{"formula": "C22H26N4O2S2", "sg": "P-1", "xc": "r2SCAN+rVV10", "electrons per atom (filled shells, C 2p)": 2.8, "band centre from the valence band top (filled shells, C 2p) [eV]": -5.02, "electrons per atom (filled shells, H 1s)": 0.7, "band centre from the valence band top (filled shells, H 1s) [eV]": -5.69, "electrons per atom (filled shells, O 2p)": 4.6, "band centre from the valence band top (filled shells, O 2p) [eV]": -3.84}
{"formula": "HfTi3Al2", "sg": "P-3m1", "xc": "r2SCAN", "electrons per atom (filled shells, Hf 5d)": 3.2, "band centre from the Fermi level (filled shells, Hf 5d) [eV]": -1.68, "electrons per atom (filled shells, Ti 3d)": 2.9, "band centre from the Fermi level (filled shells, Ti 3d) [eV]": -1.21, "electrons per atom (filled shells, Al 3p)": 2.5, "band centre from the Fermi level (filled shells, Al 3p) [eV]": -2.24}
{"formula": "Sc4CNS2", "sg": "P-3m1", "xc": "r2SCAN", "electrons per atom (filled shells, S 3p)": 4.8, "band centre from the Fermi level (filled shells, S 3p) [eV]": -4.58}
{"formula": "Ti2RhPtCu2Al2", "sg": "P-4m2", "xc": "r2SCAN", "electrons per atom (filled shells, Ti 3d)": 2.9, "band centre from the Fermi level (filled shells, Ti 3d) [eV]": -2.32, "electrons per atom (filled shells, Rh 4d)": 8.4, "band centre from the Fermi level (filled shells, Rh 4d) [eV]": -3.21, "electrons per atom (filled shells, Pt 5d)": 8.9, "band centre from the Fermi level (filled shells, Pt 5d) [eV]": -4.40}
{"formula": "Na3NiOs2O9", "sg": "P-3m1", "xc": "r2SCAN+U", "electrons per atom (filled shells, Ni 3d)": 8.1, "band centre from the Fermi level (filled shells, Ni 3d) [eV]": -3.93, "electrons per atom (filled shells, Os 5d)": 5.0, "band centre from the Fermi level (filled shells, Os 5d) [eV]": -6.23, "electrons per atom (filled shells, O 2p)": 4.9, "band centre from the Fermi level (filled shells, O 2p) [eV]": -4.18}
{"formula": "Sr3BiMnO6", "sg": "P21/c", "xc": "r2SCAN+U", "electrons per atom (filled shells, O 2p)": 5.2, "band centre from the valence band top (filled shells, O 2p) [eV]": -2.73}
{"formula": "MnSb3(PO4)6", "sg": "P1", "xc": "r2SCAN+U", "electrons per atom (filled shells, Mn 3d)": 4.8, "band centre from the valence band top (filled shells, Mn 3d) [eV]": -3.66, "electrons per atom (filled shells, Sb 5s)": 0.6, "band centre from the valence band top (filled shells, Sb 5s) [eV]": -11.56, "electrons per atom (filled shells, Sb 5p)": 1.1, "band centre from the valence band top (filled shells, Sb 5p) [eV]": -8.14}
{"formula": "CaAgIrF6", "sg": "P-31c", "xc": "r2SCAN", "electrons per atom (filled shells, Ag 4d)": 9.9, "band centre from the valence band top (filled shells, Ag 4d) [eV]": -1.55, "electrons per atom (filled shells, Ir 5d)": 7.0, "band centre from the valence band top (filled shells, Ir 5d) [eV]": -1.86, "electrons per atom (filled shells, F 2p)": 5.7, "band centre from the valence band top (filled shells, F 2p) [eV]": -5.19}
{"formula": "HfCrZn11", "sg": "C2/m", "xc": "r2SCAN", "electrons per atom (filled shells, Hf 5d)": 3.8, "band centre from the Fermi level (filled shells, Hf 5d) [eV]": -2.07, "electrons per atom (filled shells, Cr 3d)": 5.4, "band centre from the Fermi level (filled shells, Cr 3d) [eV]": -2.09, "electrons per atom (filled shells, Zn 3d)": 10, "band centre from the Fermi level (filled shells, Zn 3d) [eV]": -7.83}
{"formula": "TlGdMnSe3", "sg": "Cmcm", "xc": "r2SCAN+rVV10", "electrons per atom (filled shells, Mn 3d)": 5.3, "band centre from the valence band top (filled shells, Mn 3d) [eV]": -2.72, "electrons per atom (filled shells, Se 4p)": 4.7, "band centre from the valence band top (filled shells, Se 4p) [eV]": -2.19}
{"formula": "LaAuCd2", "sg": "Cmcm", "xc": "r2SCAN", "electrons per atom (filled shells, Cd 4d)": 9.9, "band centre from the Fermi level (filled shells, Cd 4d) [eV]": -9.19}
{"formula": "ordered BeSe0.5S0.5", "sg": "I-42d", "xc": "r2SCAN", "electrons per atom (filled shells, Se 4p)": 4.3, "band centre from the valence band top (filled shells, Se 4p) [eV]": -2.46, "electrons per atom (filled shells, S 3p)": 4.5, "band centre from the valence band top (filled shells, S 3p) [eV]": -3.17}
{"formula": "MoMn2Pt9", "sg": "P4/mmm", "xc": "r2SCAN", "electrons per atom (filled shells, Mo 4d)": 5.1, "band centre from the Fermi level (filled shells, Mo 4d) [eV]": -3.53, "electrons per atom (filled shells, Mn 3d)": 5.5, "band centre from the Fermi level (filled shells, Mn 3d) [eV]": -2.93, "electrons per atom (filled shells, Pt 5d)": 9.0, "band centre from the Fermi level (filled shells, Pt 5d) [eV]": -3.65}
{"formula": "LaOs2Si2", "sg": "I4/mmm", "xc": "r2SCAN", "electrons per atom (filled shells, Si 3p)": 2.8, "band centre from the Fermi level (filled shells, Si 3p) [eV]": -3.79}
{"formula": "MnCo5", "sg": "Cmmm", "xc": "r2SCAN", "electrons per atom (filled shells, Mn 3d)": 5.8, "band centre from the Fermi level (filled shells, Mn 3d) [eV]": -2.41, "electrons per atom (filled shells, Co 3d)": 7.7, "band centre from the Fermi level (filled shells, Co 3d) [eV]": -3.10}
{"formula": "C16H20F12O4", "sg": "P-1", "xc": "r2SCAN+rVV10", "electrons per atom (filled shells, C 2p)": 2.5, "band centre from the valence band top (filled shells, C 2p) [eV]": -4.75, "electrons per atom (filled shells, H 1s)": 0.7, "band centre from the valence band top (filled shells, H 1s) [eV]": -4.09, "electrons per atom (filled shells, O 2p)": 4.5, "band centre from the valence band top (filled shells, O 2p) [eV]": -3.11}
{"formula": "VBr4F6", "sg": "P21/c", "xc": "r2SCAN+rVV10", "electrons per atom (filled shells, V 3d)": 2.6, "band centre from the valence band top (filled shells, V 3d) [eV]": -5.55, "electrons per atom (filled shells, Br 4p)": 4.6, "band centre from the valence band top (filled shells, Br 4p) [eV]": -2.47, "electrons per atom (filled shells, F 2p)": 5.5, "band centre from the valence band top (filled shells, F 2p) [eV]": -3.86}
{"formula": "Tl3Ca2PaS6", "sg": "C2/m", "xc": "r2SCAN+rVV10", "electrons per atom (filled shells, Tl 6s)": 1.9, "band centre from the valence band top (filled shells, Tl 6s) [eV]": -3.96, "electrons per atom (filled shells, Tl 6p)": 0.9, "electrons per atom (filled shells, Pa 6d)": 2.8, "electrons per atom (filled shells, Pa 5f)": 1.7, "band centre from the valence band top (filled shells, Pa 5f) [eV]": -1.31}
{"formula": "cristobalite-type boron orthophosphate", "xc": "r2SCAN", "electrons per atom (filled shells, B 2p)": 1.1, "band centre from the valence band top (filled shells, B 2p) [eV]": -6.25, "electrons per atom (filled shells, P 3p)": 1.1, "band centre from the valence band top (filled shells, P 3p) [eV]": -5.55, "electrons per atom (filled shells, O 2p)": 5.0, "band centre from the valence band top (filled shells, O 2p) [eV]": -2.79}
{"formula": "HfP2S7", "sg": "Fddd", "xc": "r2SCAN+rVV10", "electrons per atom (filled shells, Hf 5d)": 2.6, "electrons per atom (filled shells, P 3p)": 2.8, "electrons per atom (filled shells, S 3p)": 4.5, "band centre from the valence band top (filled shells, S 3p) [eV]": -2.62}
{"formula": "Zn3Al2Cr12Se24", "sg": "I-4m2", "xc": "r2SCAN", "electrons per atom (filled shells, Zn 3d)": 10, "band centre from the valence band top (filled shells, Zn 3d) [eV]": -7.13, "electrons per atom (filled shells, Al 3p)": 1.6, "electrons per atom (filled shells, Cr 3d)": 4.7, "band centre from the valence band top (filled shells, Cr 3d) [eV]": -2.16, "electrons per atom (filled shells, Se 4p)": 4.7}
{"formula": "LaZnSi", "sg": "Pmmm", "xc": "r2SCAN", "electrons per atom (filled shells, La 5d)": 2.4, "band centre from the Fermi level (filled shells, La 5d) [eV]": -1.93, "electrons per atom (filled shells, La 4f)": 0.1, "band centre from the Fermi level (filled shells, La 4f) [eV]": -1.70, "electrons per atom (filled shells, Zn 3d)": 9.9, "band centre from the Fermi level (filled shells, Zn 3d) [eV]": -7.42}
{"formula": "Ca2RuIr3Ge4", "sg": "P-4m2", "xc": "r2SCAN", "electrons per atom (filled shells, Ru 4d)": 7.6, "band centre from the Fermi level (filled shells, Ru 4d) [eV]": -2.05, "electrons per atom (filled shells, Ir 5d)": 8.2, "band centre from the Fermi level (filled shells, Ir 5d) [eV]": -2.97, "electrons per atom (filled shells, Ge 4s)": 1.4, "band centre from the Fermi level (filled shells, Ge 4s) [eV]": -9.41}
{"formula": "Sr2CaPd", "sg": "Cmcm", "xc": "r2SCAN", "electrons per atom (filled shells, Pd 4d)": 9.7, "band centre from the Fermi level (filled shells, Pd 4d) [eV]": -2.90}